Computed values

compound; symmetry; functional; energy per atom referenced to the P312 structure [meV/atom]
CaTcF6; Fm-3m; r2SCAN; -9.00